With GGA-PBE, we obtain for a (10-10) slab of AuCuSn<sub>2</sub> (about 7 Å thick) a calculated band gap E<sub>g</sub> of 0.00 eV.
With rev-vdW-DF2, we obtain for MoO<sub>6</sub>W [Pm, #6] (remark: doubtful) a hole effective mass m<sub>h</sub>* harmonically averaged over directions of 1.774 m0.
With GGA-PBEsol, we obtain for the (10-10) face of WZ AsIn (7.4 Å film) a surface energy per unit area of 0.46 J/m^2. In the lab, AsIn (F-43m) shows a surface energy of 0.43 J/m² (single crystal, (110) face, indentation).
With HSE, we obtain for the point defect Si<sub>C</sub> in a sheet of C (1 in 32) (remark: doubtful) an ionization energy of 4.52 eV.